| Formula | Space group | Case | Theory | Result |
|---|---|---|---|---|
| TiV3C3 | No. 160 | +3% (0001) biaxial strain, out-of-plane dimension fixed | GAM | D(E) averaged from about 0.2 eV below to about 0.2 eV above E_F 0.743 states/eV per atom; energy difference ΔE with respect to the unstrained lattice 24.03 meV atom⁻¹; average in-plane stress (tensile positive) 12.81 GPa |
| HfPt | No. 51 | - | GGA-PBEsol | D(E) averaged from about 0.2 eV below to about 0.2 eV above E_F 0.822 states/eV per atom; ⟨v_F⟩ 4.537 10⁵ m/s |
| BaZrAs2 | P63/mmc | +1% biaxial strain in the (10-10) plane, other dimensions held | r²SCAN | D(E) averaged from about 0.2 eV below to about 0.2 eV above E_F 0.153 states/eV per atom; energy difference ΔE with respect to the unstrained lattice 2.582 meV atom⁻¹; average in-plane stress (tensile positive) 1.593 GPa |
| SrMgAg2Ga2 | No. 164 | - | GGA-PBEsol | D(E) averaged from about 0.2 eV below to about 0.2 eV above E_F 0.408 states/eV per atom |